Calculated properties

ZnRu2V (P4/mmm, tetragonal)
functional: DFT-LDA
average DOS within approximately ±0.2 eV of the Fermi level: 0.699 states/eV per atom
⟨v_F⟩: 3.455 10⁵ m/s

Cu5Ag (R32, rhombohedral)
functional: TM
average DOS within approximately ±0.2 eV of the Fermi level: 0.332 states/eV per atom

CdRu2Y3 (P4/mmm, tetragonal)
functional: GAM
average DOS within approximately ±0.2 eV of the Fermi level: 0.714 states/eV per atom

Ni2ZrSi2 (I4/mmm, tetragonal)
functional: DFT (PBEsol)
average DOS within approximately ±0.2 eV of the Fermi level: 0.591 states/eV per atom
polarization-averaged intraband plasma energy: 5.263 eV
Drude ħω_p (ab-plane component): 4.599 eV
free-carrier plasma energy in the c direction: 6.388 eV
ρ × λ (directional average): 9.490 10⁻¹⁶ Ω m²
resistivity–mean free path product in the basal plane: 11.44 10⁻¹⁶ Ω m²

Zr2Ta2CN (P3m1, trigonal)
functional: DFT (PBEsol)
average DOS within approximately ±0.2 eV of the Fermi level: 0.613 states/eV per atom
polycrystalline shear modulus in the Voigt-Reuss-Hill approximation: 65.21 GPa
E_VRH: 176.7 GPa
single-crystal elastic constant C11: 377.6 GPa
single-crystal elastic constant C12: 128.9 GPa
single-crystal elastic constant C13: 110.8 GPa

Mn3Mo2Si (R-3m, rhombohedral), on the lattice of Nb2Mn3Si
functional: PBEsol+SOC
average DOS within approximately ±0.2 eV of the Fermi level: 1.017 states/eV per atom
largest atomic spin magnetic moment: 1.528 Bohr magnetons
magnitude of the largest atomic orbital magnetic moment: 0.016 Bohr magnetons

ZnBaGeSi2 (I-4m2, tetragonal)
functional: DFT (PBEsol)
average DOS within approximately ±0.2 eV of the Fermi level: 0.350 states/eV per atom
polarization-averaged intraband plasma energy: 4.658 eV
Drude ħω_p (ab-plane component): 5.554 eV
free-carrier plasma energy in the c direction: 1.838 eV
ρ × λ (directional average): 17.02 10⁻¹⁶ Ω m²
resistivity–mean free path product in the basal plane: 12.29 10⁻¹⁶ Ω m²

Ga3MgCa (I-4m2, tetragonal), on the lattice of CaZnGa3
functional: r2SCAN meta-GGA
average DOS within approximately ±0.2 eV of the Fermi level: 0.213 states/eV per atom